First-principles data

We ran the study of adsorption in HSE06+D4 (starting from r2SCAN's structures) on a (103) slab of I2Pd2Se (I41/amd, no. 141) (slab: large) and found that its ΔE_ads(CO) at the HSE06-D4 level is -1.42 eV.

We ran the study of adsorption in HSE06+D4 (starting from r2SCAN+rVV10's structures) on a (010) slab of Ca2GeI2Sr (Fddd, no. 70) (slab: large) and found that its ΔE_ads(CO) at the HSE06-D4 level is -0.78 eV.